An O atom (bonded to 2 In and 2 Ga; to 1 In and 2 Ga without the defect; 3.05 Å from the defect) at an O vacancy with one H 3.0 Å away (charge -1; as H on metal; the missing O was bonded to 2 Ga and 1 Zn; the metals nearest to the vacant site are Zn at 1.8 Å, In at 2.0 Å, In at 2.5 Å, Ga at 3.3 Å and Ga at 3.5 Å) in a-InGaZnO (In:Ga:Zn = 2:3:1) was studied in DFT-r2SCAN (remark: such values missed their lab check; a learned potential made the glass; metals trap two of the electrons, and in HSE06 such forms are almost never as stable as charge +1; includes a lasting rearrangement of the glass), where its ¹⁷O quadrupole coupling C_Q (eQV_zz/h) equals -2.50 MHz and its quadrupolar asymmetry parameter ηQ equals 0.77.
Si₃H₈* → SiH₃SiHSiH₃* + H* on Br-precovered, Si-terminated tetragonal WSi₂(112) (6.4 Br/nm²) (slab cell with a surface area of 1.24 nm²) was studied in optB88-vdW//rev-vdW-DF2 (remark: the same calculation in rev-vdW-DF2 missed its lab check on clean surfaces' barriers; the layer has a lower arrangement that the search missed; the surface itself rearranges; the layer rearranges into a higher form than its reference, and a lower one may exist), where its Ea,app (from the gas-phase reactant) equals 0.55 eV and its transition-state energy relative to that on the clean surface, both referenced to the gas phase equals 0.79 eV.
Within rev-vdW-DF2, an ordered monolayer of the phosphonic acid C10H6F17O3P (R-PO(OH)2 → RPO3* + H2, R = 1H,1H,2H,2H-perfluorodecyl) on pristine (111) facet of Au (remark: this kind of calculation missed its lab check; without the herringbone reconstruction) is found to have a surface coverage that minimizes the energy per molecule (out of 2.29, 2.75 and 3.43) of 2.75 molecules/nm².
The reaction Al-N + H2S → Al-SH + H-N of one molecule with one Al-N bond in vitreous AlN (reaction at one typical 1.97 Å bond, where the attacked Al has 4 N ligands and the departing N binds 4 Al at 89°, 107° and 112° to that bond) was studied in r²SCAN+rVV10 (remark: this method missed its lab check on reaction energies; a learned potential made the glass; other bonds change too; the search is unsure in glasses with a metal; the molecule falls apart with no barrier), where its ΔG_rxn (25 °C, each gas at 1 bar) equals 5.15 eV, its ΔG_rxn (400 °C, each gas at 1 bar) equals 5.86 eV and its ΔG_rxn (900 °C, each gas at 1 bar) equals 6.78 eV.
diffusion of the pair of substitutional Ti and a vacancy on Si sites along the (110) twin boundary in MnP-type NiSi was studied in RPBE (remark: not checked against measurements), where its migration barrier along [001] equals 1.89 eV, its migration barrier along [11̄0] equals 1.89 eV, its excess migration barrier over bulk for the easiest direction equals 0.83 eV and its migration barrier in the easiest direction minus the bulk's, plus the segregation energy equals -0.48 eV.
Within HSE06 ΔSCF on r²SCAN geometries, a Ga atom (neighbours O at 1.77, 1.86, 1.86 and 1.93 Å; nearest metal Ga at 3.15 Å) in indium gallium oxide (amorphous, 1 In per 2 Ga) (sample 7, generated by quenching, no defect introduced) (remark: not checked against measurements; a learned potential made the glass) is found to have a Ga 2p core-level binding energy shift relative to the Ga average in the defect-free film of -0.17 eV.
a single Cl adatom on Ru(10-10) was studied in transition-state theory on RPBE with PBEsol's prefactor (remark: the same calculation in r2SCAN+rVV10 missed its lab check on barriers; the slab's magnetism may be an artefact), where its single-path hopping rate in the most favorable direction at 25 °C equals 9400 s⁻¹, its single-path hopping rate in the most favorable direction at 100 °C equals 470000 s⁻¹, its single-path hopping rate in the most favorable direction at 250 °C equals 4e+07 s⁻¹ and its single-path hopping rate in the most favorable direction at 400 °C equals 4.8e+08 s⁻¹.
Within DFT-r2SCAN, Se at a substitutional site complexed with Se at a substitutional site in diamond cubic Si in Fd3̄m (minimum-energy configuration at every charge state) is found to have a P_min (q = +2, EF at VBM), lowest principal value of the elastic dipole tensor Pij (P > 0 for expansion) of 1.9 eV, a middle eigenvalue of the elastic dipole tensor, charge state +2, EF at the valence band maximum (positive for lattice expansion) of 1.9 eV and a maximum eigenvalue of the elastic dipole tensor Pij for q = +2 and EF = E_VBM (positive = expansive) of 18.4 eV.
a vacuum-separated Hf₀.₅Zr₀.₅O₂ (001) slab containing 6 cation layers and constructed from the monoclinic structure (space group P21/c) (Hf and Zr alternating by plane, 2×1 in-plane cell, bare surfaces, substitutional Ba on Hf (1) and O vacancies (1) per 53 Å² cell, dopants in the middle of the film) was studied in r²SCAN on r²SCAN+rVV10 geometries (remark: not checked against measurements), where its E_sol per Ba (rocksalt BaO → monoclinic HfO₂) equals 1.599 eV per Ba.
Within RPBE+D4, Mo substituting for Si at the coincidence interface of tetragonal MoSi2(110) with two sheets of graphene (one antisite atom per 0.71 nm², matched at 4:13 surface cells, rotated by 13.9°, graphene strained by 2.1% and 1.8%) (remark: the same calculation in r2SCAN missed its lab check; an idealized interface, with no sites tried inside the graphene; its dispersion energy is unsure; its electronic state is unsure) is found to have a Rice-Wang change in the work of separation per antisite atom (negative if embrittling) (antisite atom on the graphene fracture surface) of 6.81 eV.
Within DFT-r2SCAN, Al on Si's site next to Al on Si's site in α-quartz SiO2 in P3221 (in its lowest form at each charge) (remark: the supercell may bias an open shell's anisotropy; not checked against measurements) is found to have a strain derivative of the defect formation energy, dE_f/dε, for biaxial tension in the (001) plane, q = -1, EF at the VBM of -91 meV/%, a dE_f/dε for uniaxial stress ∥ [100] (ε > 0 in tension, q = -1, EF = E_VBM, min. over orientations) of -52 meV/% and a max ∂E_form/∂ε for [100] uniaxial stress, tension positive, maximum taken over orientations, charge state q = -1, εF = VBM of -28 meV/%.
Within DFT-PBEsol, the Au_3 cluster on Mo(110) with a 1/2 ML (2×1) O overlayer in threefold hollows (unreacted with the surface) (remark: the same calculation in r2SCAN+rVV10 missed its lab check) is found to have an energy of the non-flat (heaped or upright) geometry referenced to the flat-lying geometry of 0.74 eV.
Within ωB97X-D3(BJ), the activated complex in the gas-phase protolytic reaction between W(CH₃)₅(OH) and H₂O that yields W(CH₃)₄(OH)₂ and CH₄ (on the singlet surface) is found to have a r(H–C) for the bond being formed of 1.39 Å and a Mayer bond order of the developing hydrogen–carbon bond of 0.42.
Within PBEsol ΔSCF on r²SCAN+rVV10 geometries, a C atom (bonded to 2 H, O and C; C-O 1.45 Å, C-C 1.51 Å; one of 2 alike) of intact adsorbed Si(OEt)4 on bare (0001)-oriented β-Si₃N₄ surface (θ = 0.67 nm⁻²) (remark: its lab check passed, but had no case like this; the surface is metastable, as it has a lower form; partly dissociated, with a bond stretched by over 18%) is found to have a C 1s BE (vs. E_vac of the adsorbate-free surface, one-point calibration to experiment) of 292.04 eV.
an adatom of Cl on free-standing monolayer WSe2 (2H) under 2% biaxial compression was studied in DFT-HSE06 (remark: such values missed their lab check), where its (+1/0) defect level above the top of the valence band equals -0.23 eV, its (+1/0) defect level below the bottom of the conduction band equals 2.38 eV, its vacuum-aligned ε(+1/0) equals -5.63 eV, its (0/-1) defect level above the top of the valence band equals 0.74 eV, its (0/-1) defect level below the bottom of the conduction band equals 1.41 eV and its vacuum-aligned ε(0/-1) equals -4.67 eV.
layered hexagonal (held flat) AlN with Mg on 25% of the cation sites and Hf on 25% of the cation sites, with the dopants filling whole columns along c (stress-free, Al24Mg12Hf12N48 cell) was studied in DFT (LDA) (remark: not checked against measurements), where its total energy relative to the wurtzite structure equals 24.5 meV per formula unit.
Within DFT-r2SCAN, a free-standing (110) slab, 1.21 nm thick, of Rh in Fm3̄m (slab of 9 atomic layers, ordered N adlayer (9.8 atoms/nm²) on the top surface, 300 K, transport along [11̄0]) (remark: not checked against measurements; magnetic here, unlike the bulk, perhaps spuriously; functionals differ widely on its moments) is found to have a Sharvin conductance per width GSh/W at a Fermi-level offset of -0.2 eV of 24.6 G₀/nm, a Sharvin conductance per width GSh/W at a Fermi-level offset of -0.1 eV of 23.0 G₀/nm, a Sharvin conductance per width GSh/W at a Fermi-level offset of +0.1 eV of 22.5 G₀/nm and a Sharvin conductance per width GSh/W at a Fermi-level offset of +0.2 eV of 21.5 G₀/nm.
Within r²SCAN on HSE06 geometries, N replacing O complexed with Zr replacing La in hexagonal La₂O₃ (charge +1, spin 1/2, on the O site with 6 La at a mean 2.73 Å, about C1 symmetry, nucleus: La with 6 O at 2.36 to 2.81 Å and 1 N at 2.64 Å, 2.64 Å from the atom with the most spin) (remark: this charge is never the stable one) is found to have an atomic spin population (Voronoi partitioning) of 0.039 electrons.
Within DFT-HSE06, vanadium replacing Ga in zinc-blende GaAs (charge -1, spin 3/2, about C3v symmetry, nucleus: Ga with 4 As at 2.42 to 2.46 Å, 4.15 Å from the atom with the most spin, mean of 3 alike) is found to have an atomic spin population (Voronoi partitioning) of 0.022 electrons, a s-orbital spin population in the atom's PAW sphere of 0.012 electrons, a site-projected net spin of p character (PAW sphere) of 0.009 electrons and an atomic d spin population ρd (PAW sphere) of 0.001 electrons.
Within RPBE//rev-vdW-DF2, the reaction Al(CH3CH(CH2)CH3)2(Cp)* → Al(CH3CH(CH2)CH3)2* + (Cp)* on Al/Cu-terminated η2-CuAl(001) (axes b < c < a) (remark: the top lies below the separated reactants or products) is found to have an Ea,app (from the gas-phase reactant) of 0.44 eV.
the elementary step Si₂H₆* → 2 SiH₃* over Ir(111) in the presence of 3.1 coadsorbed acac ligands per nm² (1.61 nm² cell, acac: acetylacetonate) was studied in r²SCAN+rVV10//rev-vdW-DF2 (remark: the same calculation in rev-vdW-DF2 missed its lab check on clean surfaces' barriers; a bond is so stretched that an adsorbate may be little more than its pieces; the layer rearranges into a higher form than its reference, and a lower one may exist; the layer has a lower arrangement that the search missed; the search may have missed a lower arrangement of the layer; the path may rise further; only an estimate, as no saddle converged), where its activation energy of the reverse reaction from the separately adsorbed products equals 4.50 eV.
Within r²SCAN+rVV10, a surface O atom (bonded to H and 2 Al; donating an H bond to O; 2.5 Å below the adsorbate-free surface's top heavy atom) beside the adsorbed product of the step O-H* + TiCl4 → O-TiCl3* + HCl on amorphous Al₂O₃ with 7.2 OH groups/nm² (θ = 0.90 nm⁻²) (remark: one small patch, and a learned potential made the glass; the surface is metastable, as it has a lower form; the product may have lower forms) is found to have a bonded O–H distance of 1.02 Å, a min. O-Al bond distance of 1.78 Å, an O-Al bond length (max) of 1.79 Å and a H···O distance of the donated hydrogen bond of 1.56 Å.
Within DFT-PBEsol, one Al adatom on graphene stretched biaxially by 1.5% (remark: the same calculation in r2SCAN+rVV10 missed its lab check on barriers) is found to have a surface migration energy by the hopping mechanism, easiest direction of 0.142 eV.
Within r²SCAN with HSE06 band edges, vanadium replacing Al in yttrium aluminum garnet (Y₃Al₅O₁₂) (at the 16a Wyckoff position with 6 O nearest neighbours, average distance 1.92 Å) (remark: this method missed its lab check) is found to have a highest stable charge state of 2 e and a minimum stable charge q_min of -1 e.
Within TASK, interstitial N near the interface of HfO2/SiO2 on Si(001) (model 2) (0.3 Å into the amorphous SiO2 from interface 3, the second interface of SiO2 with HfO2, bonded to 1 Hf + 1 O + 1 Si at charge 0, bonded to 1 O + 2 Si at charge -1) (remark: one site in one model; one charge is only metastable; its depth differs with its charge; the same calculation in HSE06 missed its lab check) is found to have a (0/-1) charge transition level above the Si VBM of -0.62 eV.
The reaction Zn-O + H2 → Zn-H + H-O of one molecule with one Zn-O bond in vitreous InGaZnO₄ (one typical site, d(Zn–O) = 2.06 Å, ∠Zn–O–X = 84°, 115° and 138° to this bond, attacked Zn coordination 5 O, leaving O coordination 2 Zn + 2 In) was studied in r²SCAN+rVV10 (remark: a learned potential made the glass; reducing the cations instead may be far more favourable), where its theoretical supercell bandgap at the Γ point in the transition state equals 1.36 eV and its theoretical Γ-point band gap of the product supercell equals 1.60 eV.
A surface O atom (bonded to Ga, and to Cl of the adsorbate; 0.3 Å above the adsorbate-free surface's top heavy atom) beside reacted Cl2 (split into Cl (on O) and Cl (on Ga)) on bare (010)-oriented β-Ga₂O₃ surface (θ = 0.73 nm⁻²) was studied in r²SCAN+rVV10 (remark: the surface is metastable, as it has a lower form; other products may be lower), where its bonded O–Ga distance equals 1.93 Å and its O–Cl bond length to the adsorbate equals 1.69 Å.
Within HISS, an O vacancy near the interface of amorphous HfO2 on amorphous SiO2 (5.5 Å into the amorphous HfO2 from interface 1) (remark: one site in one model; a lower structure may be missing; the same calculation in HSE06 missed its lab check) is found to have a (+2/+1) charge transition level above the a-HfO₂ VBM of 4.26 eV.
An ordered monolayer of the sulfonic acid C4H10O3S (R-SO3H → RSO3* + ½ H2, R = butyl) on pristine (111) facet of Al was studied in optB88-vdW on rev-vdW-DF2 geometries (remark: not checked against measurements; a thicker slab binds a little more weakly; a small difference, which magnifies errors), where its differential reaction energy per molecule from 3.63 to 4.15 molecules/nm² (negative = favorable) equals -2.9 eV and its differential reaction energy per molecule from 4.15 to 4.84 molecules/nm² (negative = favorable) equals -1.6 eV.
Within binary-encounter-Bethe (BEB) theory on G0W0 levels//ωB97X-D3(BJ), gaseous CHClBr (name: bromochloromethyl radical) (remark: not checked against measurements) is found to have an electron-impact TICS at 70 eV of 9.98 Å², an electron-impact TICS at 100 eV of 9.48 Å², an electron-impact TICS at 200 eV of 7.23 Å², an electron-impact TICS at 500 eV of 4.11 Å² and an electron-impact TICS at 1000 eV of 2.45 Å².
beryllium-doped SiGe (F-43m) with a dopant concentration of 3.7×10²⁰ atoms/cm³ (1.56% of the silicon replaced) (ordered alloy, neutral dopants in a periodic supercell, undoped r2SCAN lattice parameters, without SOC) was studied in DFT-r2SCAN (remark: not checked against measurements), where its depth of the Fermi level below the VBM (pristine host, same hole density, compensating jellium) equals 0.295 eV.
Within r²SCAN+rVV10, an O atom (in Cl2MoO2; bonded to Mo) of reacted MoO2Cl2 (inserted into a surface Ge-Ge bond) on Ge(100)-(2×1), with one H on each dimer atom (coverage 0.78 per nm²) (remark: other products may be lower) is found to have a bonded O–Mo distance of 1.67 Å and a height along the surface normal, measured from the adsorbate-free slab's topmost heavy atom of 3.2 Å.